Simulation summary

Sr₂InSbN₄ (C2/m), (100) slab, 17.4 Å slab; GGA-PBE; surface energy σ 1.6 J m-2
TiNbGe₂Si₂ (C2), (100) slab, 4.3 Å slab; PET-OMat-S (machine-learned potential); surface energy σ 1.4 J m-2